| Crystal | Symmetry | Case | Theory | Remark | Electron affinity χ [eV] |
|---|---|---|---|---|---|
| BiSb2GaSe6 | - | sheet | DFT-HSE06 | doubtful | 4.6 |
| cubic CsKSiH6 | F-43m | (110) surface, 11.4 Å film | MS-B86bl | - | 1.4 |
| rhombohedral ordered In0.5Ga0.5O | R-3m | (11-20) surface, 6.0 Å film | DFT-r2SCAN | - | 4.4 |
| orthorhombic ordered GaSe0.5S0.5 | Imm2 | nanosheet, 1 layer | vdW-DF2 | - | 3.9 |
| Mg2MnCl6 | - | point defect S_Cl (next to 1 Mg and 2 Mn) in a sheet, 1 in 18 | DFT (LDA) | doubtful | 6.0 |
| monoclinic KAsF6 (potassium hexafluoroarsenate) | C2/m | (010) surface, 3.8 Å film | DFT-r2SCAN | - | 2.8 |
| ScCuSnS3 | Cmc21 | (110) surface, 7.2 Å film | r2SCAN+SOC | - | 3.7 |
| hexagonal SrRu2O6 | P6_3/mcm | (10-11) surface, 4.1 Å film | DFT-HSE06 | - | 5.5 |
| monoclinic ordered SrS0.25Se0.75 | P2/c | (010) surface, 8.7 Å film | vdW-DF3-opt1 | - | 2.6 |
| orthorhombic In2AlAs3 | Cmc2_1 | (110) surface, 12.4 Å film | DFT-HSE06 | - | 3.8 |
| rhombohedral Pb3CdTe4 | R-3m | (11-20) surface, 9.0 Å film | DFT-r2SCAN | - | 3.8 |
| K2HfH6 | P-62m | (10-10) surface, 10.9 Å film | DFT-PBEsol | - | 0.7 |
| monoclinic ordered Cd0.8Hg0.2O | C2/m | (100) surface, 4.8 Å film | r2SCAN+D3(BJ) | - | 4.4 |
| monoclinic MnCoO4 | C2/m | nanosheet, 2 layers | r2SCAN+D3(BJ) | - | 7.7 |
| trigonal Cs2CaCdI6 | P-3m1 | (10-10) surface, 7.1 Å film | DFT (LDA) | - | 3.1 |
| BAs (boron arsenide) | - | (110)-oriented film, about 12 Å thick, with N for the outermost As | DFT-HSE06 | - | 4.5 |